Calculated properties

compound & space group & system & functional & remark & result \\
\hline
bare Ta(110) & - & O atom (in C5MoO5; bonded to C, and to 3 Ta of the surface; one of 3 alike) of the adsorbed product of the step Mo(CO)6 → Mo(CO)5* + CO*, coverage 0.81 per nm² & r2SCAN on r2SCAN+rVV10 geometries & the product may have lower forms & ground-state q_Bader(O) -1.21 e; O Bader charge (core-hole state, incl. hole charge) -0.78 e; Bader electrons gained by the adsorbate upon core-hole creation (overestimates the charge transfer) 0.74; difference between the highest and lowest initial-state O 1s shifts of like atoms 0.08 eV \\
bare hexagonal La2O3(0001) & - & surface O atom (bonded to 4 La; 0.9 Å below the adsorbate-free surface's top heavy atom) beside reacted SiCl4 (split into Cl3Si (on La and O) and Cl (on La)), coverage 0.83 per nm² & r2SCAN on r2SCAN+rVV10 geometries & other products may be lower; a little less sure, as it converged slowly & O Bader charge (core-hole state, incl. hole charge) -0.85 e \\
monoclinic O2Zr & - & Mg(Zr)–Ge(Zr) pair, charge -2 & r2SCAN & - & mean Bader charge on 2 O atoms at 3.3 Å from the defect centre -1.31 e; Bader charge of one O atom 3.9 Å from the defect center -1.33 e; Bader charge of one O atom 4.0 Å from the defect center -1.34 e; Bader charge of one O atom 4.2 Å from the defect center -1.37 e \\
hydroxylated w-ZnO(0001) with a bridging OH coverage of 5.6 nm⁻² & - & O atom (in C2H5O; bonded to C, and to 3 Zn of the surface) of the adsorbed product of the step OH* + EtOH → OEt* + H2O, coverage 0.92 per nm² & r2SCAN on r2SCAN+rVV10 geometries & the slab has an unscreened polarization field; the product may have lower forms & ground-state q_Bader(O) -1.21 e; O Bader charge (core-hole state, incl. hole charge) -0.74 e; Bader electrons gained by the adsorbate upon core-hole creation (overestimates the charge transfer) 0.29 \\
wurtzite BeO & P63mc & B on Be's site next to F on O's site, charge 0, atom: O with 1 B at 1.45 Å and 2 Be at 1.59 to 1.60 Å, 1.5 Å from the defect & r2SCAN & - & O Bader charge q (ground state) -1.67 e; Bader charge difference Δq of O (defective minus pristine crystal) 0.05 e \\
uncovered (111) face of platinum & - & O atom (bonded to C, and to Pt of the surface; accepting an H bond from O) of intact adsorbed acetylacetone (enol), coverage 0.94 per nm² & r2SCAN on r2SCAN+rVV10 geometries & - & ground-state q_Bader(O) -1.05 e; O Bader charge (core-hole state, incl. hole charge) -0.70 e; Bader electrons gained by the adsorbate upon core-hole creation (overestimates the charge transfer) 0.73 \\
α-Al2O3 (0001) (hydroxylated, bridging OH: 15.3 nm⁻²) & - & surface O atom (bonded to 2 Al, and to Al of the adsorbate; level with the adsorbate-free surface's top heavy atom; one of 2 alike) beside the adsorbed product of the step O-H* + O-AlBr2* → (O)2AlBr* + HBr (earlier: AlBr3 monomer binds at O-H and loses Br as HBr), coverage 0.73 per nm² & r2SCAN on r2SCAN+rVV10 geometries & the product may have lower forms & ground-state q_Bader(O) -1.65 e; O Bader charge (core-hole state, incl. hole charge) -0.93 e \\
bare (010) β-Ga2O3 & - & surface O atom (bonded to 2 Ga, and to Mo of the adsorbate; 0.2 Å above the adsorbate-free surface's top heavy atom) beside reacted MoO2Cl2 (split into ClMoO2 (on Ga and O) and Cl (on Ga)), coverage 0.73 per nm² & r2SCAN on r2SCAN+rVV10 geometries & the surface is metastable, as it has a lower form; other products may be lower & ground-state q_Bader(O) -1.22 e; O Bader charge (core-hole state, incl. hole charge) -0.77 e \\
α-quartz SiO2(10-10) (vicinal silanol density 7.6 nm⁻²) & - & surface O atom (bonded to Si, and to O of the adsorbate; 2.2 Å below the adsorbate-free surface's top heavy atom) beside adsorbed atomic O, coverage 0.76 per nm² & r2SCAN on r2SCAN+rVV10 geometries & at best metastable, as a reacted form is lower; a bond of the surface opens; less sure, as electrons probably drifted into a level that the hole pulls down & O Bader charge (core-hole state, incl. hole charge) -0.46 e \\
monoclinic HfO2 & - & Sr(Hf)–N(O) pair, charge +3, on the O site with 3 Hf at 2.04 to 2.14 Å & r2SCAN & - & Bader charge of one O atom 1.6 Å from the defect center -0.75 e; Bader charge of one O atom 1.7 Å from the defect center -0.72 e; Bader charge of one Hf atom 2.7 Å from the defect center 2.56 e; O Bader charge averaged over 2 atoms of the type with the lower signed value among 2 types 2.9 Å from the defect center -1.33 e; Bader charge on a single O atom at 2.9 Å from the defect centre, the higher of 2 distinct values there -1.28 e; Bader charge of one O atom 3.1 Å from the defect center -1.35 e \\
amorphous Ta2O5 surface with OH at an areal density of 4.7 nm⁻² & - & O atom (in C2H3O2; bonded to C, and to Ta of the surface) of reacted acetic acid (split into C2H3O2 (on Ta) and H (on O)), coverage 0.79 per nm² & r2SCAN on r2SCAN+rVV10 geometries & one small patch, and a learned potential made the glass; the surface is metastable, as it has a lower form; other products may be lower & ground-state q_Bader(O) -1.25 e; O Bader charge (core-hole state, incl. hole charge) -0.73 e; Bader electrons gained by the adsorbate upon core-hole creation (overestimates the charge transfer) 0.25 \\
HfO4Zr & #7 & Ti(Hf)–F(O) pair, polar orthorhombic phase, Hf and Zr in alternate (001) planes, charge +1, on the O site with 2 Hf at 2.04 to 2.13 Å and 1 Zr at 2.17 Å & r2SCAN & - & Bader charge of one O atom 3.0 Å from the defect center -1.31 e; mean Bader charge on 2 O atoms at 3.1 Å from the defect centre -1.29 e; mean Bader charge on 3 O atoms at 3.3 Å from the defect centre -1.33 e; Bader charge of one O atom 3.7 Å from the defect center -1.32 e; Bader charge of one O atom 3.9 Å from the defect center -1.31 e; Bader charge of one O atom 4.3 Å from the defect center -1.35 e \\